Simulation summary

clean Ru(0001) surface, Sn atom (bonded to 4 N, and to 2 Ru of the surface) of intact adsorbed Sn(NMe2)4, coverage = 0.99/nm2
functional: r²SCAN+rVV10
remark: partly dissociated, with a bond stretched by over 18%; at best metastable, as a reacted form is lower
shortest Sn–N bond length: 2.07 Å
maximum bond distance r_max(Sn–N): 2.48 Å
adsorbate–surface Sn–Ru bond length: 2.78 Å
Δz above the uppermost heavy atom of the adsorbate-free surface: 2.4 Å

TiN(100) (clean surface), Sn atom (in C6H18N3Sn; bonded to 3 N, and to Ti of the surface) of reacted Sn(NMe2)4 (split into C6H18N3Sn (on Ti) and C2H6N (on Ti)), coverage = 0.86/nm2
functional: r²SCAN+rVV10
remark: other products may be lower
shortest Sn–N bond length: 2.07 Å
maximum bond distance r_max(Sn–N): 2.27 Å
adsorbate–surface Sn–Ti bond length: 2.82 Å
Δz above the uppermost heavy atom of the adsorbate-free surface: 2.5 Å

SiO2 (amorphous, Si-CH3 coverage 4.1 nm⁻²), Sn atom (in a molecule with no bond to the surface; bonded to 4 N) of intact adsorbed Sn(NMe2)4, coverage = 0.69/nm2
functional: r²SCAN+rVV10
remark: one small patch, and a learned potential made the glass
shortest Sn–N bond length: 2.02 Å
maximum bond distance r_max(Sn–N): 2.03 Å
Δz above the uppermost heavy atom of the adsorbate-free surface: 1.8 Å

a-HfO2 (6.7 OH/nm²), Sn atom (in C8H25N4Sn; bonded to 4 N, and to 2 O of the surface) of reacted Sn(NMe2)4 (turned into C8H25N4Sn (with H from the slab, on Hf and O)), coverage = 0.84/nm2
functional: r²SCAN+rVV10
remark: one small patch, and a learned potential made the glass; other products may be lower
shortest Sn–N bond length: 2.07 Å
maximum bond distance r_max(Sn–N): 2.28 Å
shortest Sn(adsorbate)–O(surface) bond length: 2.15 Å
longest Sn–O bond length to the surface: 2.17 Å
Δz above the uppermost heavy atom of the adsorbate-free surface: 0.3 Å

gaseous tris(dimethylamido)(isopropyl)tin (Sn(iPr)(NMe2)3), Sn atom (bonded to 3 N and C), molecule in vacuo
functional: r²SCAN+rVV10
shortest Sn–N bond length: 2.03 Å
maximum bond distance r_max(Sn–N): 2.04 Å
bond distance R(Sn–C): 2.17 Å

clean Mo(110) surface, Sn atom (in C4H12N2Sn; bonded to 2 N, and to 4 Mo of the surface) of reacted Sn(NMe2)4 (split into C4H12N2Sn (on Mo) and 2 × C2H6N (on Mo)), coverage = 0.89/nm2
functional: r²SCAN+rVV10
remark: other products may be lower
shortest Sn–N bond length: 2.07 Å
maximum bond distance r_max(Sn–N): 2.20 Å
shortest Sn(adsorbate)–Mo(surface) bond length: 2.67 Å
longest Sn–Mo bond length to the surface: 3.07 Å
Δz above the uppermost heavy atom of the adsorbate-free surface: 2.3 Å

amorphous InGaZnO4 with 6.9 OH per nm², Sn atom (bonded to 4 N, and to O of the surface) of intact adsorbed Sn(NMe2)4, coverage 0.86 per nm²
functional: r²SCAN+rVV10
remark: one small patch, and a learned potential made the glass; the surface is metastable, as it has a lower form; at best metastable, as a reacted form is lower
shortest Sn–N bond length: 2.09 Å
maximum bond distance r_max(Sn–N): 2.16 Å
adsorbate–surface Sn–O bond length: 2.16 Å
Δz above the uppermost heavy atom of the adsorbate-free surface: 0.8 Å